| Crystal | Symmetry | Theory | Mean electron mass [m_e] |
|---|---|---|---|
| tetragonal ordered Ba₀.₅Sr₀.₅F₂ | I4₁/amd | r2SCAN | 0.53 |
| Sm2Ta2O7Cl2 | C2/m | r2SCAN | 2.60 |
| orthorhombic Sr₂ZnO₃ | Pnma | r2SCAN | 0.35 |
| Sr5As2OSe | Cmc21 | r²SCAN+rVV10 | 0.30 |
| triclinic K₂Sb₂TeS₃ | P1 | r²SCAN+rVV10 | 0.32 |
| monoclinic Tl₃La₂US₆ | C2/m | r²SCAN+rVV10 | 1.60 |
| orthorhombic Ra₂UO₄ | Pbam | r²SCAN+U | 0.51 |
| tetragonal RbMg₄Bi₂As | P4/mmm | r²SCAN+rVV10 | 0.23 |